According to PET-OMAD-S (machine-learned potential), GaAl2BP4 in Pm has a ΔEf of -0.4 eV per atom.

According to r²SCAN+D3(BJ), Sc2In2AlN5 in R3m has a ΔEf of -1.1 eV per atom.